{"formula": "CdHgZn3Se5", "sg": "Imm2", "case": "+3% biaxial strain in the (001) plane, other dimensions held", "xc": "PBEsol", "remark": "doubtful: the gap is so narrow that the bands may be inverted", "reciprocal of the direction-averaged inverse hole effective mass [m₀]": 0.090}
{"formula": "Ba4Zr3TiO12", "sg": "P4/mmm", "case": "at 8 GPa", "xc": "r²SCAN", "remark": "doubtful", "reciprocal of the direction-averaged inverse hole effective mass [m₀]": 1.429}
{"formula": "C₁₂H₁₆NiO₂S₈", "sg": "P1̄", "case": "P = 2 GPa", "xc": "rVV10", "remark": "doubtful", "reciprocal of the direction-averaged inverse hole effective mass [m₀]": 1.484}
{"formula": "Sn₃Si₂GeN₈", "sg": "Cm", "case": "P = 2.5 GPa", "xc": "r²SCAN", "reciprocal of the direction-averaged inverse hole effective mass [m₀]": 0.707}
{"formula": "C7H8Cl2O4", "sg": "C2", "xc": "r²SCAN+D3(BJ)-ATM", "remark": "doubtful", "reciprocal of the direction-averaged inverse hole effective mass [m₀]": 8.241}
{"formula": "SrMoS₄", "sg": "I4₁/amd", "xc": "r²SCAN", "reciprocal of the direction-averaged inverse hole effective mass [m₀]": 2.084}
{"formula": "ordered CdS₀.₇₅Se₀.₂₅", "sg": "Pm", "case": "+4.5% shear, axes [100] and [001]", "xc": "r²SCAN", "reciprocal of the direction-averaged inverse hole effective mass [m₀]": 0.421, "strain energy per atom [meV atom⁻¹]": 2.359, "shear stress component [GPa]": 0.633}
{"formula": "Sn₃PtS₇Te", "sg": "R3m", "xc": "r²SCAN", "reciprocal of the direction-averaged inverse hole effective mass [m₀]": 0.885}
{"formula": "C₁₇H₂₂B₁₀", "sg": "P1̄", "xc": "LDA", "remark": "doubtful", "reciprocal of the direction-averaged inverse hole effective mass [m₀]": 5.677}
{"formula": "In₄Ga₂Se₅S", "sg": "P3m1", "case": "P = 4 GPa", "xc": "vdW-DF", "reciprocal of the direction-averaged inverse hole effective mass [m₀]": 0.179}
{"formula": "InGaAl₃Sb₅", "sg": "R3m", "case": "biaxially strained by -3% in the (0001) plane", "xc": "PBEsol", "remark": "doubtful: the gap is so narrow that the bands may be inverted", "reciprocal of the direction-averaged inverse hole effective mass [m₀]": 0.129}
{"formula": "In2AlGaS4", "sg": "P1", "xc": "AM05", "reciprocal of the direction-averaged inverse hole effective mass [m₀]": 0.300}
{"formula": "CH₃F₂NOS", "sg": "P1̄", "xc": "r²SCAN+D4", "remark": "doubtful", "reciprocal of the direction-averaged inverse hole effective mass [m₀]": 7.145}
{"formula": "GaAlBP3", "sg": "Imm2", "xc": "r²SCAN", "reciprocal of the direction-averaged inverse hole effective mass [m₀]": 0.291}
{"formula": "ZnLuAlSe₄", "sg": "I4̄", "xc": "PBEsol", "remark": "doubtful", "reciprocal of the direction-averaged inverse hole effective mass [m₀]": 1.308}
{"formula": "MgAg₂MnO₄", "sg": "P2/m", "xc": "PBEsol", "remark": "doubtful: the gap is so narrow that the bands may be inverted", "reciprocal of the direction-averaged inverse hole effective mass [m₀]": 0.708}
{"formula": "Li₂MoS₄", "sg": "I4̄2m", "xc": "vdW-DF2", "reciprocal of the direction-averaged inverse hole effective mass [m₀]": 1.625}
{"formula": "CdSbO2F", "sg": "P21/m", "case": "+2% uniaxial strain along [010]", "xc": "rev-vdW-DF2", "reciprocal of the direction-averaged inverse hole effective mass [m₀]": 1.013, "strain energy per atom [meV atom⁻¹]": 1.814, "σ (uniaxial, tension positive) [GPa]": 1.868}
{"formula": "BiZnPTe", "sg": "R3̄m", "xc": "r²SCAN+D3(BJ)", "reciprocal of the direction-averaged inverse hole effective mass [m₀]": 0.306}
{"formula": "Yb₄P₂O", "sg": "I4/mmm", "xc": "r²SCAN+D4", "remark": "4f levels left out", "reciprocal of the direction-averaged inverse hole effective mass [m₀]": 0.533, "median energy of optical transitions [eV]": 4.686}
{"formula": "SrCu2S2", "sg": "I4/mmm", "xc": "WC", "reciprocal of the direction-averaged inverse hole effective mass [m₀]": 1.292}
{"formula": "Zr₂PtS₄Se₂", "sg": "Cm", "xc": "MVS", "reciprocal of the direction-averaged inverse hole effective mass [m₀]": 0.514}
{"formula": "Ge2SnTiO6", "sg": "Fm-3m", "xc": "r²SCAN", "remark": "doubtful", "reciprocal of the direction-averaged inverse hole effective mass [m₀]": 1.385}
{"formula": "InSnCrCl₆", "sg": "P3", "case": "+4.5% shear, axes [11̄00] and [112̄0]", "xc": "HSE06", "remark": "doubtful", "reciprocal of the direction-averaged inverse hole effective mass [m₀]": 1.933}
{"formula": "ZnAs₂F₁₂", "sg": "P1̄", "case": "P = 3 GPa", "xc": "optB88-vdW", "remark": "doubtful", "reciprocal of the direction-averaged inverse hole effective mass [m₀]": 4.325}
{"formula": "Al6BAs7", "sg": "R3m", "case": "on the lattice of Al6BP7", "xc": "PBEsol", "reciprocal of the direction-averaged inverse hole effective mass [m₀]": 0.262}
{"formula": "SrBiO3", "sg": "P21/c", "case": "+3% biaxial strain in the (010) plane", "xc": "PBEsol", "remark": "doubtful", "reciprocal of the direction-averaged inverse hole effective mass [m₀]": 1.025}
{"formula": "Ge₄H₁₁NO₂Te", "sg": "Pmn2₁", "xc": "r²SCAN+D3(BJ)", "reciprocal of the direction-averaged inverse hole effective mass [m₀]": 2.362}
{"formula": "Cs3Tl2GaO6", "sg": "C2/m", "case": "+1.5% biaxial strain in the (010) plane", "xc": "PBEsol", "remark": "doubtful", "reciprocal of the direction-averaged inverse hole effective mass [m₀]": 1.798}
{"formula": "ordered Cd₀.₄Zn₀.₆Te", "sg": "I4̄m2", "xc": "revTPSS", "reciprocal of the direction-averaged inverse hole effective mass [m₀]": 0.200}
{"formula": "beta-V2O5", "sg": "P21/m", "case": "+1% biaxial strain in the (001) plane", "xc": "r²SCAN+D3(BJ)", "reciprocal of the direction-averaged inverse hole effective mass [m₀]": 2.227, "strain energy per atom [meV atom⁻¹]": 1.741, "⟨σ∥⟩ (tension positive) [GPa]": 2.717}
{"formula": "Ta₂O₅", "sg": "C2/m", "case": "+2.4% uniaxial strain parallel to [001]", "xc": "r²SCAN", "remark": "doubtful: it relaxed to a cell whose proportions differ from the given one's by over 8%", "reciprocal of the direction-averaged inverse hole effective mass [m₀]": 1.280, "strain energy per atom [meV atom⁻¹]": -0.023, "σ (uniaxial, tension positive) [GPa]": 0.179}